Calculated properties

Compound, Space group, Theory, Volume [Å³/atom]
ZnCuAl4O8, F-43m, PBEsol, 9.5
rhombohedral Mg5BeSSe5, R3, HSE06, 23.9